Calculated properties

1. triclinic Sn3Si3Ge2 (P1, #1): SCAN (remark: doubtful: it includes the strain energy of another functional's geometry) energy relative to the composition-weighted average of Sn3Ge5 and Sn3Si5 in their R3 forms 10.94 meV/atom